Computed values

r2SCAN-D4//ωB97X-D3(BJ) gives the gas-phase dissociative ionization e⁻ + Ta(O)Me2 → TaMe2⁺ + O + 2 e⁻ (remark: not checked against measurements) a 0 K thermochemical threshold energy of 14.92 eV. r2SCAN-D4//ωB97X-D3(BJ) gives the reaction IrF₂Cl(g) → IrF₂(g) + Cl(g) (remark: not checked against measurements) a 0 K bond dissociation energy of 3.05 eV.